At the DFT-PBEsol level, Fr11RbH4Cl8 (space group P3m1) shows a calculated width of the largest electronic gap close to E_F of 2.593 eV and a calculated energy gap between occupied and unoccupied states of 2.593 eV.

According to DFT-HSE06, a neutral As vacancy defect in InAsO4 (space group Cmcm) (cell size N_atoms = 36) (remark: doubtful: the cell isn't fully relaxed) has a calculated width of the largest electronic gap close to E_F of 2.043 eV, a calculated energy gap between occupied and unoccupied states of 2.043 eV, a total spin magnetic moment of the cell of 1 μ_B and a largest on-site spin moment of 0.318 μ_B.

According to DD-RSH-CAM, FrLiHgS2 (space group I-4m2) has a calculated width of the largest electronic gap close to E_F of 2.494 eV and a calculated energy gap between occupied and unoccupied states of 2.494 eV.

According to DFT-HSE06, a neutral Hg antisite on the Te site (next to 3 Cd and 1 Hg) in Cd4HgS3Te2 (space group Cm) (cell size N_atoms = 30) has a calculated width of the largest electronic gap close to E_F of 1.138 eV and a calculated energy gap between occupied and unoccupied states of 1.138 eV.